[HSE06 on r2SCAN geometries] amorphous phase of InGaZnO₄ (270 K/ps quench), Zn atom (bonded to 4 O and 1 H; to 4 O without the defect; 1.79 Å from the defect) at interstitial H (charge -1; as H on metal; nearest metals Zn at 1.6 Å, Zn at 1.8 Å, In at 2.7 Å, Zn at 3.2 Å and Zn at 3.6 Å) (remark: such values missed their lab check; a learned potential made the glass; the structure isn't a minimum in HSE06; usually not the lowest form at this charge): ⁶⁷Zn quadrupolar coupling constant C_Q = 17.9 MHz